Crystal & Space group & System & Functional & Remark & ²⁹Si principal hyperfine coupling constant (smallest in magnitude) [MHz] & ²⁹Si A-tensor principal component of second-largest magnitude [MHz] & ²⁹Si principal hyperfine coupling constant of largest magnitude [MHz] \\
\hline
4H-SiC & P63mc & Cu on Si's site, 4H polytype, charge -2, spin 1/2, on the hexagonal site of Si, about Cs symmetry, nucleus: Si with 4 C at 1.82 to 1.90 Å, 3.08 Å from the atom with the most spin, mean of 4 alike & HSE06 & the isotropic part lacks core polarization & 10.4 & 11.3 & 11.8 \\